crystal  space group  case  functional  remark  result
an S vacancy near the interface of amorphous HfO2 on monolayer MoS2  -  1.5 Å into the monolayer MoS2 from interface 2, total charge 0, reaction: the S vacancy + H2 → 2 H on its cations  HISS  one path at one site in one model; a lower spin state wasn't relaxed; not checked against measurements  ΔE‡ (forward) 0.46 eV; E$_a$,rev 0.93 eV
tetragonal SrTiO3  I4/mcm  Mg on Ti's site next to interstitial H, charge -1, Cs symmetry, atom: the defect's H, with 1 O, 1 Mg and 2 Sr as neighbours  DFT-r2SCAN  the perfect host has unstable modes in r2SCAN  H···O distance to the nearest acceptor that the O–H bond points toward 1.85 angstrom; O···O separation in the O–H···O contact with the nearest acceptor that the bond faces 2.7 angstrom; O–H···O bond angle for the closest acceptor that O–H points towards 145 degrees
rutile-structured GeO$_2$ (110) surface without adsorbates  -  etch step CH2F2(g) → CH2F (on 1 O) + F (on 1 Ge) (CH2F2 breaking its C-F bond), 1.07 nm² cell  transition-state theory on RPBE//r2SCAN+rVV10  not checked against measurements; sensitive to the slab's thickness  base-10 logarithm of the reaction rate in s⁻¹ per unoccupied site, starting from the gaseous reactant at 1 Torr and 25 °C -23.5; base-10 logarithm of the reaction rate in s⁻¹ per unoccupied site, starting from the gaseous reactant at 1 Torr and 250 °C -13.0; base-10 logarithm of the reaction rate in s⁻¹ per unoccupied site, starting from the gaseous reactant at 1 Torr and 600 °C -7.2
4-atom tantalum cluster supported on bare β-Si$_3$N$_4$(0001)  -  lowest form found, unreacted with the surface  DFT-PBEsol  the same calculation in r2SCAN+rVV10 missed its lab check; an atom lies within the surface; rests on an intact structure that is metastable against reacting with the surface; a cluster fell apart in this method; the surface is metastable, as it has a lower form  E$_{form}$ per atom (vs. bulk metal) 0.59 eV; energy released per atom on forming the adsorbed cluster from free gas-phase atoms (positive if exothermic) 8.34 eV; energy to split into supported clusters of 2 and 2 atoms 0.46 eV
bare wurtzite ZnO(10-10)  -  surface O atom (bonded to 4 Zn; 0.1 Å below the adsorbate-free surface's top heavy atom) beside reacted NF3 (split into FN (on O) and 2 × F (on Zn)), coverage 0.75 per nm²  r2SCAN ΔSCF on r2SCAN+rVV10 geometries  its lab check passed, but had no case like this; other products may be lower  O 1s core-level binding energy (CLBE, from the surface's pre-adsorption vacuum level, aligned to one measured peak) 535.05 eV; O 1s binding energy shift relative to the substrate peak -0.41 eV; initial-state contribution to the O 1s core-level shift relative to the substrate peak -0.56 eV; relaxation contribution to the O 1s chemical shift with respect to the substrate peak 0.15 eV
reaction Al(CH3)3* → Al(CH3)2* + CH3* on Al-terminated γ-TiAl(110) precovered with 17.5 Al per nm²  -  1.37 nm² cell  harmonic transition-state theory on r2SCAN+rVV10//rev-vdW-DF2  the same calculation in rev-vdW-DF2 missed its lab check on clean surfaces' barriers; the slab's lower magnetic state isn't used  log10 γ at 300 °C, γ = reaction probability per gas-surface collision 0.0
elementary step CH$_3$CH(CH$_3$)NH* → CH$_3$CH(CH$_3$)N* + H* at the Co/Si-terminated (110) surface of CoSi$_2$  -  -  RPBE//rev-vdW-DF2  not checked against measurements  surface reaction energy ΔE, each adsorbate in its own cell 0.15 eV
zinc-blende ZnS  -  Na$_\text{i}$ migration, path: the lowest for long-range travel, charge +1  DFT-PBEsol  not checked against measurements  migration energy 0.94 eV; migration volume ΔV$_m$ = ∂E$_m$/∂P 7.5 Å^3; strain derivative of the migration barrier for biaxial strain in the (001) plane (tensile positive), minimum over orientations -50 meV/%; maximum ∂E$_m$/∂ε$_{biax}$ over orientations, (001) plane, tensile strain positive -16 meV/%; min. dE_m/dε over orientations (uniaxial stress ∥ [110], tensile ε > 0) -69 meV/%; highest change in migration barrier per unit tensile strain over all orientations, uniaxial stress along [110] 22 meV/%
gaseous HfO2  -  name: hafnium dioxide  B2GP-PLYP-D3(BJ)//ωB97X-D3(BJ)  this method's mean absolute error is over its lab check's limit  electron affinity (adiabatic) 2.05 eV
Cu  Fm-3m  randomly placed Ar atoms on Cu sites, 2.9 per 100 lattice sites  LDA on PBEsol geometries  the lattice partly rebuilt itself on relaxing; a cell changed shape, which a film might not allow  Fermi-level DOS per atom 0.29 states/(eV atom)
amorphous In-Ga oxide (In:Ga = 1:5)  -  nearest metal to an H on metal at an O vacancy holding two H (charge +2)  LAK ΔSCF on r2SCAN geometries  not checked against measurements; a learned potential made the glass; some sites include a lasting rearrangement of the glass  1σ scatter in ΔE$_B$(Ga 2p) over 9 sites where the atom is Ga 0.24 eV
Nb_6/MgO(100) (clean surface)  -  lowest form found, unreacted with the surface  DFT-PBEsol  the same calculation in r2SCAN+rVV10 missed its lab check  energy released per atom when isolated adatoms aggregate into the cluster (positive if exothermic) 3.59 eV; detachment energy of one atom to an isolated adatom 4.68 eV; E$_{form}$ per atom (vs. bulk metal) 2.37 eV; energy to split into supported clusters of 4 and 2 atoms 3.90 eV; energy to split into supported clusters of 3 and 3 atoms 5.90 eV
hexagonal La$_2$O$_3$  -  complex formed by an Al-for-La substitution and an Y-for-La substitution, charge -1, spin 1/2, about Cs symmetry, nucleus: La with 7 O at 2.34 to 2.74 Å, 3.98 Å from the atom with the most spin, mean of 2 alike  PBEsol on HSE06 geometries  the isotropic part lacks core polarization  isotropic part of the ¹³⁹La hyperfine tensor 22.2 MHz; b(¹³⁹La) (A∥ = a$_{iso}$ + 2b) -0.39 MHz
α-cristobalite SiO$_2$(101) slab with single (Q3) silanols at a coverage of 4.9 nm⁻²  -  W atom (bonded to 2 O and 2 Cl, and to O of the surface) of intact adsorbed WO2Cl2, coverage 0.61 per nm²  r2SCAN ΔSCF on r2SCAN+rVV10 geometries  its lab check passed, but had no case like this; its calibration, in a metal, may not carry over; less sure for a transition metal in a compound  W 4f7/2 core-level binding energy (CLBE, from the surface's pre-adsorption vacuum level, aligned to one measured peak) 41.65 eV
amorphous phase of GeS$_2$  -  reaction S-S + HBr → S-Br + H-S of one molecule with one S-S bond, at one 2.06 Å bond picked for a low transition state, with the attacked S bonded to 1 S and 1 Ge, and the leaving S to 2 S at an angle of 107° to the bond  PBE0-D3(BJ) on r2SCAN+rVV10 geometries  barely checked against measurements; a learned potential made the glass; probably about 0.2 eV too low, to judge by coupled cluster on molecules; the highest of 3 saddles; a higher saddle may lie on the way  relative TS energy ΔE$_{TS}$ (w.r.t. the gas-phase reactant and guest-free glass) 0.95 eV; activation energy relative to the molecule's lowest-energy state next to the bond 1.33 eV
reaction Ni(dmap)2(g) + 1/2 [Al(N(CH3)2)3]2(g) → Ni(s) + Al(N(CH3)2)2(dmap)(g) + Hdmap(g) + CH3NCH2(g)  -  Hdmap: 1-dimethylamino-2-propanol, dmap: 1-dimethylamino-2-propoxide  ωB97M(2) with measured sublimation enthalpies  the same calculation in ωB97M-V missed its lab check  ΔH$_r$ at 298 K 0.83 eV
periodic (110) heterostructure of alternating CaTiO$_3$ and CaZrO$_3$ perovskite layers  -  1 and 1 cation planes in turn, stress-free, space group P21/c  r2SCAN+rVV10  not checked against measurements  average bond length d$_{av}$ of Ca 2.433 angstrom; minimum bond length around Ca 2.297 angstrom; effective CN of Ca atoms 6.6; greatest distance of any Ca atom from its ideal site 0.32 angstrom; average bond length d$_{av}$ of Zr 2.083 angstrom; minimum bond length around Zr 2.069 angstrom
GaAs (space group F-43m) doped with Hg to 1.4×10²¹ cm⁻³ (6.25% substitution of Ga)  -  periodic array of neutral dopants, at the undoped r2SCAN lattice, no spin-orbit coupling  LAK on r2SCAN geometries  the same calculation in HSE06 missed its lab check  Burstein–Moss shift ΔE$_{BM}$ (undoped host, rigid bands, same hole concentration) 0.627 eV; optical mass m$_{opt}$ of the pristine host in the rigid-band approximation (RBA) at equivalent hole doping 0.453 m₀; unscreened Drude plasma frequency of the pure host with equivalent rigid-band hole doping 2.05 eV
amorphous In-Ga-O with In:Ga = 1:1  -  O atom (bonded to 3 Ga; 3.22 Å from the defect) at an O vacancy (charge +2; the missing O was bonded to 2 In and 1 Ga; nearest metals In at 2.1 Å, In at 2.7 Å, Ga at 3.0 Å, Ga at 3.0 Å and Ga at 3.2 Å)  LAK on r2SCAN geometries  such values missed their lab check; a learned potential made the glass; includes a lasting rearrangement of the glass  ¹⁷O NMR quadrupolar coupling parameter C_Q 5.85 MHz
rhombohedral LaAlO$_3$  -  Cr-for-Al substitution, net spin 1 μB at charge +2 and 2 μB at charge +1  HISS  a lower electronic state was found; such values missed their lab check  relaxation energy in charge state +2, from the equilibrium geometry of charge state +1 0.94 eV; S$_{HR}$ in charge state +2, from the geometry of charge state +1 17; effective vibrational energy ħΩ of the charge +2 state along the +2/+1 configuration coordinate 47 meV; relaxation energy in charge state +1, from the equilibrium geometry of charge state +2 1.01 eV; S$_{HR}$ in charge state +1, from the geometry of charge state +2 18; effective vibrational energy ħΩ of the charge +1 state along the +2/+1 configuration coordinate 48 meV
a-InGaZnO (In:Ga:Zn = 5:1:6)  -  O atom (bonded to 2 In and 2 Zn at 1.98 to 2.35 Å), defect-free, quenched sample 7  r2SCAN with semicore states  such values missed their lab check; a learned potential made the glass  ¹⁷O NMR quadrupolar coupling parameter C_Q 2.23 MHz
H at an interstitial site in amorphous In-Mg-Zn oxide (In:Mg:Zn = 3:1:2 at. ratio)  -  -  HSE06 (relaxed in HSE06)  a learned potential made the glass; not checked against measurements; leaves out levels buried in the valence band; some of its traps are shallow in r2SCAN, and may ionise in a larger cell  site-to-site standard deviation of the filled KS defect state, q = -1, hydroxyl plus two trapped electrons 0.27 eV
HfZrO$_4$  Pc, monoclinic  complex formed by a Ga-for-Hf substitution and a Ta-for-Hf substitution, polar orthorhombic phase, Hf and Zr in alternate (001) planes, charge +1, spin 1/2, about C1 symmetry, nucleus: Hf with 7 O at 2.03 to 2.37 Å, 2.37 Å from the atom with the most spin  r2SCAN on HSE06 geometries  a lower, rearranged state exists  Voronoi spin population of the atom -0.009 electrons
Nb$_3$Al  Pm-3n, cubic  free-standing (100) slab, 1.24 nm thick,, 9 atomic layers, both faces Al/Nb-terminated  PBEsol on rescaled r2SCAN geometries  functionals differ widely on its moments  maximum atomic magnetic moment 0.00 Bohr magnetons